Computed values

crystal	system	method	remark	result
wurtzite CoO(0001) with 5.7 bridging OH per nm² (a model of cobalt's native oxide)	reaction O-H* + RuCp2 → O-Ru(C5H5)* + CpH (RuCp2 = bis(cyclopentadienyl)ruthenium), 1.40 nm² cell	rev-vdW-DF2//r²SCAN+rVV10	r2SCAN+rVV10 missed its lab check on barriers; this method nearly closes the oxide's gap	activation energy Ea referenced to the adsorbed state 1.65 eV; ETS relative to the separated reactants 1.09 eV
bare α-Al2O3(0001)	etch step CCl4(g) → CCl3 (near the surface, with no covalent bond to it) + Cl (on 1 Al), where the CCl3 is held as a cation (CCl4 breaking its C-Cl bond), 1.37 nm² cell	r²SCAN+rVV10	the product is barely a minimum	ZPE correction to the reaction energy (separated reactants → product) 0.03 eV